Computed values

Ir (Fm-3m), randomly distributed substitutional Cu on Ir sites, 2.9 defects per 100 lattice sites by DFT-PBEsol => density 22.3 g/cm³, volume change from the perfect crystal with as many sites (uncertain by 0.5 points or more) -0.4 %
AlIr (Pm-3m), randomly located aluminum vacancy defects (V_Al), 2.8 defects per 100 lattice sites, i.e. 6% of the Al sublattice by DFT-PBEsol => density 13.7 g/cm³, volume change from the perfect crystal with as many sites (uncertain by 0.5 points or more) -1.5 %
HfN (Fm-3m), randomly placed H atoms on N sites, 2.9 per 100 lattice sites, or 6% of the N sites by DFT-PBEsol => density 14.1 g/cm³, volume change from the perfect crystal with as many sites (uncertain by 0.5 points or more) 0.0 %
yttrium- and gadolinium-doped Pca2_1 Hf0.5Zr0.5O2 with the two dopants on 6.25% and 6.25% of the cation sites respectively and 3.12% of the O sites vacant for charge compensation, zero external stress, random alloy modelled by one Hf14Zr14Y2Gd2O62 SQS by r2SCAN+rVV10 => density 7.955 g/cm³, effective polar phonon frequency 287 cm-1
tetragonal polymorph of ZrO2 (P42/nmc) with silicon replacing 6.25% of the host cations, -3% biaxial strain relative to the polar phase's (111) plane, lowest-energy orientation for this phase, one Zr30Si2O64 SQS cell by r2SCAN+rVV10 (remark: the tetragonal cell is distorted, and is tetragonal only on average) => density 5.947 g/cm³, effective polar phonon frequency 266 cm-1
Pca21-phase Hf0.5Zr0.5O2 with yttrium on 6.25% of its cation sites, 1.56% of its O sites vacant to compensate and a further 3.12% vacant without compensation, zero external stress, random alloy modelled by one Hf15Zr15Y2O61 SQS by r2SCAN+rVV10 => density 7.997 g/cm³, effective polar phonon frequency 304 cm-1
Mo80Al20 (amorphous), melted and then quenched by DFT-PBEsol (remark: one sample is partly crystalline; not fully relaxed; a learned potential made the glass) => density 8.81 g/cm³
monoclinic (P21/c) Hf0.5Zr0.5O2 with Si on 3.12% of the cation sites, stress-free, one quasi-random Zr16Hf15SiO64 cell by r2SCAN+rVV10 => density 7.782 g/cm³, effective polar phonon frequency 352 cm-1
cation-deficient wurtzite Al0.75Sc0.25N with 2.08% of cation sites vacant to compensate Hf on 6.25% of cation sites, (0001) film, -2% biaxial strain, one Al32Sc12Hf3N48 SQS by r2SCAN+rVV10 => density 4.023 g/cm³, effective polar phonon frequency (perpendicular to c) 627 cm-1, effective polar phonon frequency (along c) 477 cm-1
monoclinic P21/c HfO2 with 6.25% cation-site In doping and 1.56% of O sites vacant for charge compensation, +2% biaxial strain relative to the polar phase's (111) plane, lowest-energy orientation for this phase, one Hf30In2O63 SQS cell by r2SCAN+rVV10 => density 10.264 g/cm³, effective polar phonon frequency 337 cm-1
Hf0.5Zr0.5O2:Al,Ta (6.25 and 6.25 cat%, respectively) in the monoclinic P21/c phase, +2% biaxial strain relative to the polar phase's (001) plane, lowest-energy orientation for this phase, one Hf14Zr14Al2Ta2O64 SQS cell by r2SCAN+rVV10 => density 7.881 g/cm³, effective polar phonon frequency 344 cm-1
tetragonal (P42/nmc) phase of HfO2 doped with Sc on 18.8% of cation sites, with 4.69% of the O sites vacant for charge compensation, zero external stress, random alloy modelled by one Hf26Sc6O61 SQS by r2SCAN+rVV10 (remark: the tetragonal cell is distorted, and is tetragonal only on average; nearer to cubic than to tetragonal) => density 9.378 g/cm³, effective polar phonon frequency 285 cm-1